Q: What does vdW-DF3-opt1 give for ordered K$_{0.5}$Na$_{0.5}$CN (C2/c) (remark: doubtful)?
A: The hole mass (harmonic mean over directions) is 3.496 m_e.

Task: estimate the GGA-PBEsol result for Ti$_4$ZrRh (P4/mmm).
Answer: formation energy -0.28 eV/atom

Q: What does LDA give for Ba$_2$Bi$_3$ (Immm) (-2% isotropic strain within the (001) plane)?
A: The density of states within about 0.2 eV of the Fermi level is 0.448 states/eV per atom.

Task: estimate the mBJ result for InAsS4 (I-4).
Answer: theoretical band gap 2.86 eV

Q: What does LDA give for CrFe2Pd2 (Fmmm) (remark: doubtful: it includes the strain energy of another functional's geometry)?
A: The energy of mixing from Cr3Pd2 and Fe3Pd2 in the I4/mmm structure is 21.77 meV/atom.

Q: What does OFR2 give for POBr (P4/nmm)?
A: The mean electron effective mass is 0.19 m_e.

Q: What does TM give for Nb$_2$Sn (Fmmm)?
A: The volume is 18.8 Å³/atom.

Q: What does TASK give for NbSnS2Se2 (P-6m2)?
A: The density of states within about 0.2 eV of the Fermi level is 0.621 states/eV per atom.

Q: What does r²SCAN give for InB$_4$NAs$_4$ (R3m) (+2.4% isotropic strain within the (10-10) plane) (remark: without LO-TO splitting)?
A: The highest zone-center phonon frequency is 894 cm-1.

Q: What does r²SCAN give for ZnTiO$_3$ (Cmc2$_1$) (under uniaxial strain of -1.5% in the [010] direction)?
A: The longest distance from O to its first shell of neighbours is 2.131 Å and the mean transverse strain is 0.369 %.

Task: estimate the OFR2 result for BaScZn (P4/mmm).
Answer: density of states within about 0.2 eV of the Fermi level 1.402 states/eV per atom

Task: estimate the AM05 result for BaY$_2$S$_2$Se$_2$ (Cccm).
Answer: hole mass (harmonic mean over directions) 1.160 m_e

Q: What does GGA-PBEsol give for RbZn4P3 (R-3m, #166) (using the KZn4P3 cell parameters)?
A: The theoretical smallest direct gap is 0.290 eV.

Q: What does r²SCAN give for In$_3$Al$_2$GaSb$_6$ (P31m) (-0.75% isotropic strain within the (0001) plane) (remark: without LO-TO splitting)?
A: The highest zone-center phonon frequency is 304 cm-1.

Q: What does AM05 give for RhNiCuSn (F-43m)?
A: The density of states within about 0.2 eV of the Fermi level is 0.599 states/eV per atom and the mean Fermi velocity is 4.550 10⁵ m/s.

Task: estimate the GGA-PBEsol result for IrIn$_6$ (P4/mmm) (P = 3 GPa) (remark: doubtful).
Answer: density of states within about 0.2 eV of the Fermi level 0.442 states/eV per atom